Computed values

Compound & Space group & System & Functional & Remark & Result & experiment \\
\hline
AlGa4Sb5 & Cm & -0.8% biaxial strain in the (11-20) plane & LDA & - & calculated band gap 0.3 eV & Al0.2Ga0.8Sb (alloy, F-43m): band gap 0.94 eV (300 K, cast ingot, p-type 8.6e17 to 2.8e18 cm-3, optical) \\
Pt2ScY & P4/mmm & - & AM05 & - & density of states within about 0.2 eV of the Fermi level 0.608 states/eV per atom; mean Fermi velocity 6.258 10⁵ m/s & - \\
Pb3STe2 & Immm & +3% biaxial strain in the (010) plane, other dimensions held & HSE06 & - & calculated band gap 1.0 eV & - \\
shcherbinaite (O5V2) & - & +1.5% shear strain between [001] and [010] & r2SCAN & - & mean distance to the nearest neighbour 1.697 Å; shortest distance from V to its first shell of neighbours 1.590 Å; longest distance from V to its first shell of neighbours 2.034 Å & - \\
D022 NbPd3 & I4/mmm & at 4 GPa & r2SCAN & - & density of states within about 0.2 eV of the Fermi level 0.445 states/eV per atom; mean Fermi velocity 4.801 10⁵ m/s & - \\
CGaTi3 & Pm-3m & - & vdW-DF & - & volume 15 Å³/atom & - \\
Al4GeO4 & Cmc21 & - & r2SCAN & - & median energy of the optical transitions 6.472 eV & - \\
La9Mn2Sn3 & P-3m1 & - & r2SCAN & - & density of states within about 0.4 eV of the Fermi level 0.637 states/eV per atom & - \\
HfPd4Sn3 & R-3m & - & r²SCAN-L & - & density of states within about 0.2 eV of the Fermi level 0.454 states/eV per atom & - \\
PtTe4V & P2/m & - & PBEsol+DMFT & - & largest lasting moment of a d shell in the paramagnet 2.028 μB; largest instantaneous moment of a d shell 2.538 μB & - \\
CdO & P63mc & - & CAM-B3LYP & - & calculated band gap 3.8 eV & CdO (phase not stated): band gap 0.84 eV (indirect) \\
BaPt2Si & P63/mmc & - & MACE-MPA-0 (machine-learned potential) & - & lowest optical phonon at the zone centre (negative if imaginary) 32.71 cm⁻¹ & - \\
C2SeTe5Tl4 & C2 & - & r2SCAN & - & mean electron mass 0.67 m_e & - \\
BiP2Sc3 & P63/mmc & -1.5% uniaxial strain along [0001] & HSE06 & doubtful: the average over energy may be far from the value at the Fermi level itself, and can even change the other way & density of states within about 0.4 eV of the Fermi level 0.281 states/eV per atom & - \\
tetragonal BiOI & P4/nmm & - & HSE06+D3(BJ) & - & calculated smallest direct gap 2.515 eV; hole mass (harmonic mean over directions) 0.617 m_e & smallest direct gap 1.94 eV (298 K, optical absorption) \\
CoCuO4 & I41md & - & rev-vdW-DF2 & - & density of states within about 0.4 eV of the Fermi level 0.708 states/eV per atom; spin polarisation near the Fermi level -22.90 %; largest spin moment on one atom 0.852 μB & - \\